When freestanding monolayer 2H-WSe2 with OH2 at the Se site is calculated with HSE06, the most stable charge with Fermi level in mid gap is 0.00 e, the highest stable charge is 2 e and the lowest stable charge is 0.00 e.